We ran DFT (r2SCAN) on MgAg4Al3 [C2/m] and found that its shear modulus G is 42.1 GPa, its Young's modulus is 109 GPa, its Poisson's coefficient ν is 0.29, its crystallographic density D_x is 6.61 g/cc, its bulk modulus is 84.0 GPa and its universal anisotropy index A^U is 0.56.
When Sr2MnGaTe5 [Cmc2_1] is calculated with r2SCAN+rVV10, the shear modulus G is 14.8 GPa, the Young's modulus is 37.8 GPa, the Poisson's coefficient ν is 0.27, the crystallographic density D_x is 5.43 g/cc, the bulk modulus is 27.3 GPa and the universal anisotropy index A^U is 0.61.
We ran r2SCAN+U on MgV3O8 [C2/c] and found that its shear modulus G is 46.1 GPa, its Young's modulus is 121 GPa, its Poisson's coefficient ν is 0.31, its crystallographic density D_x is 3.41 g/cc, its bulk modulus is 103 GPa and its universal anisotropy index A^U is 0.53. In the lab, MgV3O8 (orthorhombic) shows a density of 3.42 g/cm³ (calculated from X-ray cell).
When Co2NiPt3 [Cmmm] is calculated with DFT (r2SCAN), the shear modulus G is 104 GPa, the Young's modulus is 272 GPa, the Poisson's coefficient ν is 0.30, the crystallographic density D_x is 15.9 g/cc, the bulk modulus is 227 GPa and the universal anisotropy index A^U is 0.70.
When BaSr2LaRh [P4/mmm] is calculated with DFT (r2SCAN), the shear modulus G is 12.1 GPa, the Young's modulus is 30.9 GPa, the Poisson's coefficient ν is 0.27, the crystallographic density D_x is 4.31 g/cc, the bulk modulus is 21.4 GPa and the universal anisotropy index A^U is 0.85.
When SrNi4Cu8 [I4/mmm] is calculated with DFT (r2SCAN), the shear modulus G is 51.9 GPa, the Young's modulus is 137 GPa, the Poisson's coefficient ν is 0.32, the crystallographic density D_x is 8.23 g/cc, the bulk modulus is 128 GPa and the universal anisotropy index A^U is 0.77.
We ran DFT (r2SCAN) on Y6Zn5Al [Cmmm] and found that its shear modulus G is 39.9 GPa, its Young's modulus is 99.4 GPa, its Poisson's coefficient ν is 0.25, its crystallographic density D_x is 5.38 g/cc, its bulk modulus is 65.3 GPa and its universal anisotropy index A^U is 0.75.
When Fe2Ni8Pd [C2/m] is calculated with DFT (r2SCAN), the shear modulus G is 88.7 GPa, the Young's modulus is 233 GPa, the Poisson's coefficient ν is 0.31, the crystallographic density D_x is 9.25 g/cc, the bulk modulus is 205 GPa and the universal anisotropy index A^U is 0.99.